orthorhombic ZnGa2PbN4 in Pmm2
functional: PET-OMat-S (machine-learned potential)
G_Hill: 71.67 GPa
E_Hill: 182.0 GPa
polycrystalline Poisson's ratio ν (Hill average): 0.270
longitudinal wave velocity of the polycrystalline aggregate: 5.602 km s⁻¹
S-wave velocity of the polycrystalline material: 3.145 km s⁻¹
θD from elastic constants: 438.6 K

trigonal Ga4P2AsSb in P3m1
functional: GFN1-xTB (tight binding)
G_Hill: 27.67 GPa
E_Hill: 72.31 GPa
elastic stiffness coefficient c11: 99.95 GPa
elastic stiffness coefficient c12: 49.93 GPa
elastic stiffness coefficient c13: 32.40 GPa
elastic stiffness coefficient c33: 132.3 GPa

Cs2Mg3SiAs4 in C222
functional: PET-OMat-S (machine-learned potential)
G_Hill: 15.78 GPa
E_Hill: 38.49 GPa
maximum zone-centre vibrational frequency of the computational cell: 353.6 1/cm
polycrystalline Poisson's ratio ν (Hill average): 0.220
longitudinal wave velocity of the polycrystalline aggregate: 3.412 km s⁻¹
S-wave velocity of the polycrystalline material: 2.044 km s⁻¹

monoclinic GaAlIn3BAs6 in Cm
functional: PET-OMat-S+D3(BJ) (machine-learned potential)
G_Hill: 32.63 GPa
E_Hill: 83.91 GPa
maximum zone-centre vibrational frequency of the computational cell: 573.3 1/cm
formation energy referenced to the Cm phases of GaAl4BAs6 and GaIn4BAs6: -12.96 meV/atom
polycrystalline Poisson's ratio ν (Hill average): 0.286
empirically estimated Vickers hardness: 4.927 GPa

cubic AuCu4In in F-43m
functional: SevenNet-0 (machine-learned potential)
G_Hill: 22.83 GPa
E_Hill: 64.47 GPa
elastic stiffness coefficient c11: 145.3 GPa
elastic stiffness coefficient c12: 109.8 GPa
elastic stiffness coefficient c44: 27.02 GPa
polycrystalline Poisson's ratio ν (Hill average): 0.412

Hg2Zn3SeTe4 in R3m
functional: GGA-PBEsol
G_Hill: 18.93 GPa
E_Hill: 50.20 GPa
elastic stiffness coefficient c11: 76.70 GPa
elastic stiffness coefficient c12: 34.52 GPa
elastic stiffness coefficient c13: 31.26 GPa
elastic stiffness coefficient c33: 86.25 GPa

MgAg2GeS4 in P-42m
functional: PET-OMAD-S (machine-learned potential)
G_Hill: 18.95 GPa
E_Hill: 51.62 GPa
elastic stiffness coefficient c11: 78.21 GPa
elastic stiffness coefficient c12: 53.63 GPa
elastic stiffness coefficient c13: 54.40 GPa
elastic stiffness coefficient c33: 79.75 GPa

orthorhombic W4MoC5 in Amm2
functional: PET-OMAD-S (machine-learned potential)
G_Hill: 246.0 GPa
E_Hill: 600.8 GPa
polycrystalline Poisson's ratio ν (Hill average): 0.221
longitudinal wave velocity of the polycrystalline aggregate: 6.910 km s⁻¹
S-wave velocity of the polycrystalline material: 4.135 km s⁻¹
θD from elastic constants: 626.4 K

MnCr2CuN in P4/mmm
functional: MACE-MPA-0 (machine-learned potential)
G_Hill: 93.76 GPa
E_Hill: 238.0 GPa
elastic stiffness coefficient c11: 395.7 GPa
elastic stiffness coefficient c12: 119.7 GPa
elastic stiffness coefficient c13: 95.44 GPa
elastic stiffness coefficient c33: 211.2 GPa

BaSrAgZn in R3m
functional: SevenNet-l3i5 (machine-learned potential)
G_Hill: 6.00 GPa
E_Hill: 16.03 GPa
elastic stiffness coefficient c11: 53.62 GPa
elastic stiffness coefficient c12: 27.50 GPa
elastic stiffness coefficient c13: 8.15 GPa
elastic stiffness coefficient c33: 10.03 GPa

La2AgP2O in C2/m
functional: GGA-PBEsol
G_Hill: 34.82 GPa
E_Hill: 92.23 GPa
polycrystalline Poisson's ratio ν (Hill average): 0.324
longitudinal wave velocity of the polycrystalline aggregate: 4.610 km s⁻¹
S-wave velocity of the polycrystalline material: 2.350 km s⁻¹
θD from elastic constants: 287.1 K

rhombohedral MgSnTe2 in R-3m
functional: PET-OMAD-S (machine-learned potential)
G_Hill: 23.94 GPa
E_Hill: 60.96 GPa
elastic stiffness coefficient c11: 73.96 GPa
elastic stiffness coefficient c12: 23.83 GPa
elastic stiffness coefficient c13: 34.83 GPa
elastic stiffness coefficient c33: 68.74 GPa